Computed values

crystal; symmetry; case; method; remark; result
trigonal Sn3S5Se; P31m, No. 157; ultrathin sheet, 1L nanosheet; LDA; -; theoretical smallest direct gap 1.668 eV
(100) monoclinic Au4AgSn surface; C2/m, No. 12; 9.6 Å slab; PBEsol; -; work function 4.9 eV
(311) cubic NbRh3 surface; Pm-3m, No. 221; 5.8 Å slab; LDA; -; density of states within about 0.2 eV of the Fermi level 1.088 states/eV per atom
orthorhombic KLiSeO4; Imm2, No. 44; -; AFQMC; -; cohesive energy 3.848 eV/atom
Sr3SeTe2; Immm; (100) surface, 9.1 Å film; PBEsol; -; surface energy 0.7 J/m2
trigonal Y2ZnGa3; P3m1, No. 156; neutral Y-site vacancy (VY) (site 1 of 2), 24 atoms per supercell, pure elements as reference; LDA; doubtful: it includes the strain energy of another functional's geometry; formation energy 2.9 eV
SrMg4; I4/m; -; PBEsol; -; formation energy 0.0 eV/atom
ZrNiIr; Imma; -; PBEsol; doubtful: the cell and its end members may not have kept one structure; energy of mixing from ZrNi2 and ZrIr2 in the Fd-3m structure -91.52 meV/atom
Sc3Bi2Te; C2/c; -; SOGGA; doubtful: it includes the strain energy of another functional's geometry; formation energy -0.9 eV/atom
tetragonal Ti2NiPtAl10; I4/mmm, No. 139; -; PET-OMat-S (machine-learned potential); -; "shear modulus (Hill average) 54.77 GPa; Young's modulus (Hill average) 140.9 GPa; highest zone-centre vibration of the computed cell 393.7 cm⁻¹; energy of mixing from TiNiAl5 and TiPtAl5 in the P4/mmm structure 2.264 meV/atom; Poisson's ratio (Hill average) 0.286; longitudinal speed of sound in a polycrystal 6.331 km/s"
FrCrSe2; R3m; (11-20) surface, 3.9 Å film; revTPSS; -; largest spin moment on one atom 3.094 μB
monoclinic ScAsS3; P2_1/m, No. 11; -; rVV10; -; bulk modulus 38 GPa